First-principles data

GdPd2Ga3 (P6/mmm) by HSE -> formation energy -0.88 eV per atom
Ca2Pd6Ga (C2/m) by r²SCAN -> formation energy -0.67 eV per atom
Hf3ZrTiSe10 (Cm) by MACE-MPA-0 (machine-learned potential) (remark: doubtful: it includes the strain energy of another functional's geometry) -> formation energy -1.29 eV per atom
Pd2Co2Ni2Si2Ge (Pm) by r²SCAN (remark: doubtful: a missing or small moment may come from starting with too little spin, or none) -> formation energy -0.37 eV per atom
FrCuF3 (I4/mcm) by PET-MAD-S 1.6 (machine-learned potential) -> formation energy -2.34 eV per atom
Cs2CeI5Br (Cm) by SOGGA -> formation energy -1.58 eV per atom
Ca2Ta3NbRu6 (I4mm) by AM05 (remark: doubtful: it includes the strain energy of another functional's geometry) -> formation energy -0.23 eV per atom
Cs3K2AgSb2 (R-3m) by GGA-PBEsol -> formation energy -0.42 eV per atom
BiSb3TeS5 (Pm) by MS0 (remark: doubtful: it includes the strain energy of another functional's geometry) -> formation energy -0.17 eV per atom
Zn6TeSe5 (C2) by SevenNet-l3i5 (machine-learned potential) -> formation energy -0.50 eV per atom
NiAs-type IrSb by GGA-PBEsol -> formation energy -0.17 eV per atom
InAl2GaAs2Sb2 (Cm) by r²SCAN -> formation energy -0.34 eV per atom
CdHgZnS3 (P21) by LDA (remark: doubtful: it includes the strain energy of another functional's geometry) -> formation energy -0.61 eV per atom
ZrMn6Ge6 (P6/mmm) by GGA-PBEsol -> formation energy -0.37 eV per atom
Mg2ZrRh (I4/mmm) by HSE (remark: doubtful: it includes the strain energy of another functional's geometry) -> formation energy -0.45 eV per atom
AcAt3 (P63/m) by GGA-PBEsol -> formation energy -1.55 eV per atom